non-crystalline InGaZnO4, In atom (bonded to 5 O; 3.19 Å from the defect) at interstitial H (charge -1; as H on metal; nearest metals Zn at 1.7 Å, In at 1.8 Å, Ga at 2.9 Å, Zn at 3.0 Å and In at 3.2 Å) | LAK on r²SCAN geometries (remark: such values missed their lab check, which had only other elements; a learned potential made the glass; usually not the lowest form at this charge; includes a lasting rearrangement of the glass) | C_Q(¹¹⁵In): -228 MHz